With r2SCAN+U, we obtain for magnesium cobalt diphosphate (#5) a net magnetic moment of 0.0 μB/atom.